First-principles data

crystal & space group & theory & result \\
\hline
SrMg$_2$RhGa & No. 123 & r2SCAN meta-GGA & wavelength at the reflectance minimum 740 nm; reflectance at the local minimum of the reflection spectrum 36 % \\
Ni$_2$CuGe$_4$ & No. 166 & r2SCAN meta-GGA & Ge 4p orbital occupancy per atom 2.8; centre of gravity of the occupied Ge 4p states with respect to the Fermi energy -4.04 eV \\
LaYSe$_2$ & No. 160 & r2SCAN+rVV10 & resistivity × MFP, worst axis 68.1 ×10⁻¹⁶ Ω m² \\
La$_2$Rh$_3$IrSi$_4$ & No. 115 & r2SCAN meta-GGA & density of states at the Fermi level with spin-orbit coupling 0.61 per eV per atom; cohesive energy including spin-orbit coupling 5.93 eV per atom \\